{"formula": "amorphous In-Ga-Zn oxide (In:Ga:Zn = 1:2:1)", "case": "O atom (bonded to 1 Ga and 3 Zn at 1.89 to 2.12 Å), defect-free, quenched sample 5", "xc": "HSE06 on r²SCAN geometries", "remark": "such values missed their lab check; a learned potential made the glass", "quadrupole coupling C_Q of ¹⁷O [MHz]": -3.37}
{"formula": "amorphous InGaZnO_x (In/Ga/Zn molar ratio 10/1/1)", "case": "O atom (bonded to 3 In and 1 Ga; to 2 In and 1 Ga without the defect; 3.77 Å from the defect) at interstitial H (charge +1; as a hydroxyl; nearest metals Ga at 2.4 Å, In at 2.6 Å, In at 2.8 Å, In at 2.9 Å and Zn at 3.2 Å)", "xc": "LAK on r²SCAN geometries", "remark": "such values missed their lab check; a learned potential made the glass; includes a lasting rearrangement of the glass", "quadrupole coupling C_Q of ¹⁷O [MHz]": -2.55}
{"formula": "Ta on W's site in free-standing monolayer WS2 (2H) under 2% biaxial tension", "xc": "r²SCAN+rVV10", "remark": "such values missed their lab check", "transition level above valence band (+1/0) [eV]": -0.28, "transition level below conduction band (+1/0) [eV]": 1.75, "transition level relative to the vacuum level (+1/0) [eV]": -6.09, "transition level above valence band (0/-1) [eV]": 0.51, "transition level below conduction band (0/-1) [eV]": 0.96, "transition level relative to the vacuum level (0/-1) [eV]": -5.30}
{"formula": "hydroxylated monoclinic HfO2(-111), with 2.3 terminal OH and 2.3 bridging OH per nm²", "case": "reaction O-Zr(NMe2)3* + H2O → O-Zr(NMe2)2(OH)* + HNMe2 (co-reactant's ligand exchange; following O-H* + Zr(NMe2)4 → O-Zr(NMe2)3* + HNMe2; the grafted Zr is bonded to two O of the surface), 1.31 nm² cell", "xc": "transition-state theory on RPBE//r²SCAN+rVV10", "remark": "r2SCAN+rVV10 missed its lab check on barriers; the barrier may be largely the molecule's release from another site", "log10 of the rate of crossing the barrier in s⁻¹ (from the gas at 1 Torr, per free site, 300 °C)": -3.8, "log10 of the rate of crossing the barrier in s⁻¹ (from the gas at 1 Torr, per free site, 400 °C)": -3.0, "log10 of the rate constant of crossing the barrier in s⁻¹ (from the adsorbed state, 100 °C)": -2.7, "log10 of the rate constant of crossing the barrier in s⁻¹ (from the adsorbed state, 200 °C)": 0.6, "log10 of the rate constant of crossing the barrier in s⁻¹ (from the adsorbed state, 300 °C)": 2.8, "log10 of the rate constant of crossing the barrier in s⁻¹ (from the adsorbed state, 400 °C)": 4.3}
{"formula": "the second intermediate in the aqueous cleavage of the Si-O bond of SiF3-OSiH3 (a cluster model of SiO2) by water", "case": "2 further explicit waters, in pure water, associative path; at this point: adduct", "xc": "ωB97M-V/SMD//B3LYP-D4", "Si-O Wiberg bond order (bond to the leaving group)": 0.69, "intrinsic atomic orbital charge on the central Si [e]": 2.01, "intrinsic atomic orbital charge on the leaving O [e]": -1.03}
{"formula": "ruthenium", "sg": "#194", "case": "ordered Al-for-Ru substitution (1 per 16 Ru sites), electrically neutral P-6m2 cell of Ru15Al, tensile test along [0001], fully relaxed apart from the imposed strain", "xc": "PBEsol", "true tensile stress (at 15% tensile strain) [GPa]": 35.7, "true tensile stress (at 17.5% tensile strain) [GPa]": 34.3}
{"formula": "the aqueous cleavage of the Al-As bond of AlCl2(H2O)-AsH2 (a cluster model of AlAs) by acid hydrolysis with H3O⁺", "case": "3 further explicit waters, etchant at 1 mol/L, hydrolysis", "xc": "ωB97M-V/SMD//B3LYP-D4", "remark": "this method missed its lab check; includes the metal's uptake of water; the metal may hold too few waters", "electronic energy of the product complex relative to the separated reactants [kJ/mol]": -157.5}
{"formula": "gas-phase ligand exchange CoCl2 + HN(CH3)2 → Co(N(CH3)2)Cl + HCl", "xc": "collision-limit rate theory on ωB97M-V//ωB97X-D3(BJ)", "remark": "this method missed its lab check on rates; no saddle was found, and the real rate may be far lower; the pair may be trapped as a complex", "log10 of an upper bound on the reaction probability per collision (100 °C, high-pressure limit)": -11.9, "log10 of an upper bound on the reaction probability per collision (200 °C, high-pressure limit)": -9.3, "log10 of an upper bound on the reaction probability per collision (300 °C, high-pressure limit)": -7.6, "log10 of an upper bound on the reaction probability per collision (400 °C, high-pressure limit)": -6.4}
{"formula": "the aqueous cleavage of the Ga-O bond of Ga(OH)2(H2O)-OSn(OH)3 (a cluster model of an oxide of In, Ga, Zn or Sn, such as IGZO or ITO) by H2O2 (keeping its O-O bond)", "case": "3 further explicit waters, etchant at 1 mol/L, a path on which the metal first binds the new group", "xc": "PBE0-D3(BJ)/SMD//B3LYP-D4", "remark": "this method missed its lab check; the metal has fewer neighbors than in many solids, so may react far more easily than its film; the metal may hold too few waters; ωB97M-V's barriers on metals are below measured ones; forms with a further bridge, which can be much lower, were left out", "Gibbs energy barrier at 25 °C (largest rise from the reactants or any minimum reached first) [kJ/mol]": 43.9, "log10 of the Eyring rate per bond in s⁻¹ (25 °C, 1 mol/L of etchant)": 5.1}
{"formula": "hexagonal germania", "case": "magnesium-for-germanium substitution, charge +2, spin 2, about C1 symmetry, nucleus: Ge with 4 O at 1.72 to 1.82 Å, 3.42 Å from the atom with the most spin", "xc": "PBEsol on HSE06 geometries", "remark": "a lower, rearranged state exists; the ground state is unsure; another electronic state than HSE06's", "quadrupole coupling eQVzz/h of ⁷³Ge [MHz]": -31.3, "net spin on the atom (in its Voronoi cell) [electrons]": -0.010}
{"formula": "amorphous In-Ga oxide (In:Ga = 3:1)", "case": "O atom (bonded to 4 In; 3.46 Å from the defect) at an O vacancy (charge +2; the missing O was bonded to 2 In and 2 Ga; nearest metals Ga at 2.0 Å, Ga at 2.1 Å, In at 2.6 Å, In at 2.7 Å and In at 3.6 Å)", "xc": "r2SCAN", "remark": "such values missed their lab check; a learned potential made the glass", "quadrupole coupling C_Q of ¹⁷O [MHz]": -1.61, "field-gradient asymmetry η": 0.45}
{"formula": "amorphous In-Zn oxide (In:Zn = 1:5)", "case": "O atom (of a hydroxyl; neighbours Zn at 1.99 Å (which has 4 O), Zn at 2.00 Å (4 O), Zn at 2.08 Å (4 O); H at 0.977 Å; 0.98 Å from the defect) at interstitial H (charge +1; as a hydroxyl; nearest metals Zn at 2.5 Å, Zn at 2.5 Å, Zn at 2.5 Å, Zn at 2.6 Å and Zn at 2.7 Å), 1 eV broadening, energy scale calibrated to ZnO's measured peak", "xc": "r²SCAN with a full core hole", "remark": "such values missed their lab check; a learned potential made the glass", "onset of the O K-edge absorption (where the cross-section reaches 0.25 Mb) [eV]": 533.83, "centroid of the O K-edge absorption (over 528 to 548 eV) [eV]": 539.56, "peak energy of the O K-edge absorption (1st of 4 peaks) [eV]": 536.8, "peak energy of the O K-edge absorption (2nd of 4 peaks) [eV]": 539.1, "peak energy of the O K-edge absorption (3rd of 4 peaks) [eV]": 544.0, "peak energy of the O K-edge absorption (4th of 4 peaks) [eV]": 547.4}
{"formula": "amorphous-phase Ga2O3", "case": "O atom (bonded to 3 Ga; 2.66 Å from the defect) at an O vacancy holding one H (charge -1; as H on metal; the missing O was bonded to 3 Ga; nearest metals Ga at 1.7 Å, Ga at 1.9 Å, Ga at 2.1 Å, Ga at 3.1 Å and Ga at 3.3 Å)", "xc": "r2SCAN", "remark": "such values missed their lab check; a learned potential made the glass; metals trap two of the electrons; includes a lasting rearrangement of the glass", "quadrupole coupling C_Q of ¹⁷O [MHz]": 6.45, "field-gradient asymmetry η": 0.54}
{"formula": "SiHCl2 adsorbed on Si-terminated CoSi2(111) precovered with 4.0 (Cp) per nm²", "case": "1.49 nm² cell", "xc": "rev-vdW-DF2", "remark": "the layer has a lower arrangement that the search missed", "net Bader charge on the adsorbate [e]": -0.24, "work function change on adsorption [eV]": 0.41, "highest harmonic wavenumber of the adsorbate [cm-1]": 2073}
{"formula": "amorphous Al2O3 film with Mo(110) top and bottom electrodes and 6.2 × 10¹⁴ cm⁻² of extra oxygen", "case": "H on O's site (1.0 Å outside the electrode's outer plane; nearest its centre are H at 0.0 Å, Mo at 1.9 Å and Mo at 2.0 Å) in a stack", "xc": "PBEsol on r²SCAN geometries", "remark": "atoms' shifts narrowly missed their lab check; one small model of the interface; the stack has a lower, rebuilt form", "initial-state O 1s binding-energy shift caused by the defect (one atom 2.8 Å from the defect's centre, the higher in value of 2 sorts there) [eV]": 0.29, "initial-state O 1s binding-energy shift caused by the defect (one atom 2.9 Å from the defect's centre) [eV]": 0.09, "initial-state O 1s binding-energy shift caused by the defect (one atom 3.0 Å from the defect's centre) [eV]": -0.02, "initial-state O 1s binding-energy shift caused by the defect (one atom 3.1 Å from the defect's centre) [eV]": 0.13, "initial-state Mo 3d binding-energy shift caused by the defect (one atom 3.2 Å from the defect's centre) [eV]": 0.07, "initial-state Al 2p binding-energy shift caused by the defect (one atom 3.3 Å from the defect's centre) [eV]": -0.03}
{"formula": "gas-phase formation of Ni(CH2CHCH2)Cl and Si(CH2CHCH2)(CH3)3 from Ni(CH2CHCH2)2 and SiCl(CH3)3 via ligand exchange", "xc": "PBE0-D3(BJ)//ωB97X-D3(BJ)", "remark": "not checked against measurements", "activation enthalpy at 298 K (from separated reactants, singlet path) [kJ/mol]": 111.5}
{"formula": "a free-standing (110) film of 6 cation layers cut from rutile (P42/mnm) SnO2", "case": "2×1 cell, bare", "xc": "r²SCAN+rVV10", "remark": "the same calculation in HSE06 missed its lab check; the k-mesh can miss a band edge", "ionisation energy (from the bulk band edge, mean of both faces) [eV]": 8.28}
{"formula": "HfO2 with the monoclinic P21/c structure and dual cation substitution by Ba (6.25%) and Nb (12.5%)", "case": "zero stress, one Hf26Nb4Ba2O64 special quasirandom structure (SQS)", "xc": "PBEsol", "remark": "not checked against measurements", "theoretical band gap (counting any defect levels) [eV]": 2.59}
{"formula": "amorphous Ru35Ta65", "case": "melt-quenched", "xc": "PBEsol", "remark": "a learned potential made the glass", "density [g/cm³]": 15.4}
{"formula": "wurtzite Al0.67Sc0.33N(0001) film sandwiched between two W(110) electrodes under short-circuit boundary conditions", "case": "8 cation planes thick, ordered alloy with zigzag chains of the rarer cation, bcc W strained to fit the film, abrupt single-domain model, with 2/3 N added for each outermost cation at its top interface", "xc": "TASK on r²SCAN+rVV10 geometries", "remark": "not checked against measurements; an electrode reconstructed", "difference between the polarities in the two interfaces' mean electron barrier (polarized up minus down) [eV]": -0.24}
{"formula": "H_i in a-In-Ga-Mg-O (In:Ga:Mg = 1:1:1)", "case": "mean over 4 sites with 1 In and 1 Mg nearby", "xc": "HSE06", "remark": "a learned potential made the glass; not checked against measurements; in r2SCAN it would probably ionise first at some sites", "lowest single-hop barrier (charge -1, H moves among the metals) [eV]": 0.95}
{"formula": "clean (111) surface of rhodium", "case": "band of the antisymmetric Rh-O stretch of O bonded to C and three Rh (mixed with the skeletal bend at Rh bonded to O and 9 Rh; 2 modes per cell) at the reacting site before the step OMe* → O* + CH3* (earlier: OMe is adsorbed alone), supercell cross-section 1.0 nm²", "xc": "r²SCAN+rVV10", "remark": "not checked against measurements", "infrared intensity (per cell, field normal to the surface) [km/mol]": 0.0}
{"formula": "wurtzite zinc oxide", "sg": "#186", "case": "vacant zinc site paired with a gallium-for-zinc substitution, M_tot = 2 μ_B at q = +1, M_tot = 1 μ_B at q = 0", "xc": "HISS", "remark": "such values missed their lab check", "relaxation energy (charge +1, from the geometry of charge 0) [eV]": 0.92, "Huang Rhys factor (charge +1, from the geometry of charge 0)": 29, "effective phonon energy (charge +1, along the +1/0 configuration coordinate) [meV]": 27, "relaxation energy (charge 0, from the geometry of charge +1) [eV]": 1.08, "Huang Rhys factor (charge 0, from the geometry of charge +1)": 29, "effective phonon energy (charge 0, along the +1/0 configuration coordinate) [meV]": 33}
{"formula": "amorphous In-Zn-O with In:Zn = 1:2", "case": "O atom (neighbours Zn at 1.96 Å (which has 5 O), Zn at 1.97 Å (4 O), In at 2.13 Å (6 O), In at 2.25 Å (6 O)), quenched sample no. 5, free of defects, convolved with a 1 eV broadening function, energies calibrated on the observed peak of ZnO", "xc": "r²SCAN with a full core hole", "remark": "such values missed their lab check; a learned potential made the glass", "onset of the O K-edge absorption (where the cross-section reaches 0.25 Mb) [eV]": 531.80, "centroid of the O K-edge absorption (over 528 to 548 eV) [eV]": 538.64, "peak energy of the O K-edge absorption (1st of 3 peaks) [eV]": 534.4, "peak energy of the O K-edge absorption (2nd of 3 peaks) [eV]": 536.4, "peak energy of the O K-edge absorption (3rd of 3 peaks) [eV]": 541.9}